DFT results

crystal	functional	remark	Γ_edge per path for hops along the step foot at 25 °C [s⁻¹]	Γ_edge per path for hops along the step foot at 100 °C [s⁻¹]	Γ_edge per path for hops along the step foot at 250 °C [s⁻¹]	Γ_edge per path for hops along the step foot at 400 °C [s⁻¹]
single Zr adatom at a close-packed step of Rh(100)	transition-state theory on RPBE with PBEsol's prefactor	the same calculation in r2SCAN+rVV10 missed its lab check on barriers	3000	200000	2.4e+07	3.4e+08